Calculated properties

* orthorhombic strontium orthoplumbate (Pbam): r2SCAN root-mean-square displacement of Sr along one axis at 0 K 0.039 Å, root-mean-square displacement of Pb along one axis at 0 K 0.029 Å, root-mean-square displacement of O along one axis at 0 K 0.058 Å
* hexagonal PtBaTe (P63/mmc): r²SCAN+rVV10 root-mean-square displacement of Ba along one axis at 0 K 0.040 Å, root-mean-square displacement of Pt along one axis at 0 K 0.038 Å, root-mean-square displacement of Te along one axis at 0 K 0.038 Å
* rhombohedral SnAg4P10 (R3m): r2SCAN root-mean-square displacement of Ag along one axis at 0 K 0.044 Å, root-mean-square displacement of Sn along one axis at 0 K 0.040 Å, root-mean-square displacement of P along one axis at 0 K 0.048 Å
* monoclinic lithium metatitanate: r2SCAN root-mean-square displacement of Li along one axis at 0 K 0.089 Å, root-mean-square displacement of Ti along one axis at 0 K 0.043 Å, root-mean-square displacement of O along one axis at 0 K 0.053 Å